Calculations on the (001) Li4NH surface (I41/a) (9.8 Å film) with SevenNet-0 (machine-learned potential) yield an E_surf of 0.69 J/m².